compound	symmetry	case	method	remark	result
the reaction cyclo[CH(SiH3)CHCHCHCH]* → (Cp)* + SiH3* on Si-terminated TiSi(210) (axes b < c < a)	-	-	rev-vdW-DF2	this method missed its lab check	forward activation barrier from the adsorbed reactant 0.43 eV; E$_{TS}$ relative to the gas-phase reactant -1.28 eV
isolated neutral Zr–Cd diatomic system	-	lowest electronic state found, relative to the separated-atom limit	scalar-relativistic r²SCAN	not checked against measurements	interaction energy at a separation of 0.3 Å 11273.7 eV; interaction energy at a separation of 0.35 Å 7742.6 eV; interaction energy at a separation of 0.4 Å 5373.5 eV; interaction energy at a separation of 0.45 Å 3801.9 eV; interaction energy at a separation of 0.5 Å 2782.9 eV; interaction energy at a separation of 0.6 Å 1599.5 eV
SiGe (F-43m) with P on 3.12% of the Ge sites (7.3×10²⁰ cm⁻³)	-	ordered alloy, periodic array of neutral dopants, at the undoped r2SCAN lattice, no spin-orbit coupling	TASK on r²SCAN geometries	not checked against measurements	number of conduction electrons per impurity atom 1
gaseous SiH(NMe2)2	-	name: bis(dimethylamido)hydridosilicon	binary-encounter-Bethe (BEB) theory on Hartree-Fock orbitals with an ωB97M-V threshold	not checked against measurements	peak total electron-impact ionisation cross-section 19.0 Å²; incident electron energy at maximum ionization cross section 73 eV
alpha-Al$_{2}$O$_{3}$	-	$\mathrm{Zr_{Al}}$-$\mathrm{C_{Al}}$ pair, C3 geometry, q = +2	RPBE at r²SCAN's lattice	-	average distance between the defect C atom and 3 neighboring O atoms 1.306 Å
HN(CH$_{3}$)$_{2}$_ads on ruthenium (10-11)	-	-	RPBE//rev-vdW-DF2	the same calculation in rev-vdW-DF2 missed its lab check on binding energies	adsorption free energy in the harmonic approximation at 200 °C and 10 Pa 0.68 eV; adsorption free energy in the harmonic approximation at 300 °C and 10 Pa 0.93 eV; adsorption free energy in the harmonic approximation at 400 °C and 10 Pa 1.17 eV
self-trapped-hole peroxide state (q = +2) in a-In-Ga-Zn-O with In:Ga:Zn = 2:1:1	-	Fermi level at the conduction band minimum, against the perfect film	DD-PBE0	a learned potential made the glass; not checked against measurements, and a related check on crystals missed	standard deviation over sites at the top of the valence band of the formation energy (charge +2) 0.32 eV
Si	-	$\mathrm{H_{i}}$-$\mathrm{C_{i}}$ pair, charge 0, spin 1/2, about C1 symmetry, nucleus: Si with 1 C at 1.84 Å and 2 Si at 2.28 Å, with the most spin	HSE	the isotropic part lacks core polarization	weakest principal silicon-29 hyperfine coupling -118 MHz; intermediate-magnitude principal value of the ²⁹Si hyperfine tensor -118 MHz; silicon-29 hyperfine interaction along the principal axis of strongest coupling -262 MHz
clean W(110)	-	surface W atom (bonded to 10 W, and to Cl of the adsorbate; level with the adsorbate-free surface's top heavy atom; one of 2 alike) beside reacted HCl (split into Cl (on W) and H (on W)), adsorbate coverage of 0.88 per nm²	PBEsol ΔSCF on r²SCAN+rVV10 geometries	its lab check passed, but had no case like this; other products may be lower	BE(W 4f7/2) relative to the Fermi edge with single-line experimental calibration 31.25 eV; W 4f7/2 core-level shift with respect to the substrate line -0.14 eV
substitutional Si on the S site in freestanding 2H-WS$_{2}$ monolayer	-	-	HSE	such values missed their lab check	(0/+1) donor level above the valence band -0.19 eV; (0/+1) donor level below the conduction band 2.56 eV; defect level ε(+1/0) with respect to the vacuum level -6.31 eV; (−1/0) acceptor level above the valence band 0.92 eV; (−1/0) acceptor level below the conduction band 1.44 eV; defect level ε(0/-1) with respect to the vacuum level -5.19 eV
amorphous HfO2 with 6.7 OH per nm²	-	reaction O-H* + HfCp2Me2 → O-Hf(C5H5)Me2* + CpH (HfCp2Me2 = bis(cyclopentadienyl)dimethylhafnium) at a full inhibitor layer of bis(dimethylamino)dimethylsilane (bound by SiMe2(NMe2)2 + H* → SiC4H12N* + C2H7N; 1.7 per nm²), less one molecule per cell,, 1.19 nm² cell, gas at 10 Pa	transition-state theory on ωB97M-V//r²SCAN+rVV10	not checked against measurements; from a constrained structure, not a true saddle; one patch of a glass that a learned potential made; with estimated vibrations	common logarithm of the forward reaction rate coefficient (per second, from the adsorbed state) at 250 °C -9.9
C54 TiSi2	Fddd	Sc on Ti's site	GGA-PBEsol	not checked against measurements	minimum principal component of the elastic dipole tensor (positive = expansive) 4.9 eV; middle principal value of the elastic dipole tensor P$_{ij}$ (positive = expands the crystal) 5.7 eV; largest principal value of the elastic dipole tensor (positive for lattice expansion) 7.7 eV
wet chemical oxidation of the Ge-Si bond in SiGe (cluster model Ge(SiH$_{3}$)(OH)$_{2}$-SiH$_{3}$) by aqueous Cl$_{2}$	-	etchant conc. 1 M, single-step oxidation, 3 added explicit H₂O	ωB97M-V/SMD//B3LYP-D4	this method missed its lab check; ωB97M-V's barriers for Ge and SiGe are far above those from measured etch rates	maximum Gibbs energy rise from the reactants or any minimum to a later transition state at 25 °C 81.1 kJ mol⁻¹; per-bond log10 TST rate (rate in s⁻¹) for 1 M etchant at T = 25 °C -1.4; per-bond log_10(k$_{TST}$/L mol⁻¹ s⁻¹) at 25 °C in the dilute limit -1.4
hexagonal CaAuBi	P6$_{3}$mc	at the r2SCAN equilibrium geometry	GGA-PBEsol	without dispersion, so weakly bound layers or chains may lie too far apart	⟨v$_{F}$⟩ 5.70 ×10⁵ m/s
chd adsorbed on Ru/Si-terminated CsCl-type RuSi(110)	-	chd: 1,3-cyclohexadiene	rev-vdW-DF2	this method missed its lab check	E$_{ads}$ (negative if bound) -1.53 eV; formation energy relative to CH$_{4}$(g) and H$_{2}$(g) 5.02 eV
amorphous In-Zn oxide (In:Zn = 1:3)	-	In atom (with a share of the trapped electrons; neighbours O at 2.14, 2.20, 2.20, 2.23 and 2.31 Å; nearest metal Zn at 3.02 Å; 4.45 Å from the defect) at interstitial H (charge -1; as a hydroxyl; nearest metals Zn at 2.3 Å, Zn at 2.4 Å, In at 2.7 Å, Zn at 2.7 Å and Zn at 2.8 Å)	r²SCAN	not checked against measurements; a learned potential made the glass; it may ionize in a larger cell; metals trap two of the electrons, and in HSE06 such forms are almost never as stable as charge +1; without the cell's charged background, about 0.2 eV higher per unit of positive charge; with the core hole its sign may differ	initial-state In 1s core-level binding energy shift relative to the In average in the defect-free film 0.29 eV; In 1s binding energy shift in the initial-state approximation, relative to the same atom without the defect 0.40 eV
CO_ads on molybdenum (111)	-	-	rev-vdW-DF2	this method missed its lab check	E$_{ads}$ (negative if bound) -2.03 eV; energy of formation from CH$_{4}$(g), H$_{2}$O(g) and H$_{2}$(g) 0.72 eV
gaseous Cu(OH)2⁺	-	triplet, cation of: dihydroxocopper	ωB97X-D3(BJ)	-	Hirshfeld charge q(Cu) 0.75 e; Hirshfeld charge per hydroxo ligand 0.13 e; Hirshfeld ρ$_{s}$(Cu) 0.46; Hirshfeld N$_{α}$ − N$_{β}$ for each hydroxo ligand 0.77
isolated neutral O–La diatomic system	-	energetically most favorable electronic state identified	scalar-relativistic r²SCAN	-	E$_{HOMO}$ at R = 0.2 Å -2.92 eV; E$_{HOMO}$ at R = 0.25 Å -2.06 eV; E$_{HOMO}$ at R = 0.3 Å -2.81 eV; E$_{HOMO}$ at R = 0.4 Å -2.48 eV; E$_{HOMO}$ at R = 0.45 Å -2.38 eV; E$_{HOMO}$ at R = 0.5 Å -3.04 eV
4H-SiC	-	$\mathrm{H_{i}}$-$\mathrm{P_{Si}}$ pair, hexagonal Si site, spin moment 0 μB in charge state +2 and 1 μB in charge state +1, metastable in charge state +2	HISS	one charge is never the lowest (negative U); the pair isn't bound at some charges	ΔQ (+2/+1) 4.32 amu^½ Å; maximum atomic displacement between charge states +2 and +1 1.30 Å
amorphous phase of In-Ga-Zn-O with 1:1:2 cation stoichiometry	-	H atom (neighbours Ga at 1.61 Å (which has 3 O); nearest O at 2.63 and 2.90 Å) at an O vacancy holding one H (charge 0; as H on metal; the missing O was bonded to 1 In, 1 Ga and 2 Zn; nearest metals Ga at 1.8 Å, Zn at 2.3 Å, In at 2.5 Å, Zn at 2.5 Å and Ga at 3.4 Å)	HSE06 on r²SCAN geometries	a learned potential made the glass; this form is never the stable one in HSE06	s-projected atomic spin population (PAW sphere) 0.010 electrons
rock-salt TiN	Fm-3m	r2SCAN structure	LAK	-	ρ₀λ product (constant mean free path approximation) 6.00 ×10⁻¹⁶ Ω m²
zinc- and hafnium-codoped wurtzite AlN, with 16.7% and 16.7% of cation sites occupied, respectively	-	(0001) thin film under +2% biaxial strain, one quasirandom Al$_{32}$Zn$_{8}$Hf$_{8}$N$_{48}$ supercell	r²SCAN	not checked against measurements	static dielectric constant perpendicular to c at fixed strain 9.90; static dielectric constant along c at fixed strain 14.10
distorted cubic TaN(100), bare, with adsorbed SF$_{4}$	-	coverage 0.65 per nm², reacted: split into S (on Ta) and 4 × F (on Ta), 4 S-F bonds opened	r²SCAN+rVV10	the thin slab distorts; the surface is metastable, as it has a lower form	net Bader charge of the original adsorbate species -3.42 e; work function shift upon adsorption 1.36 eV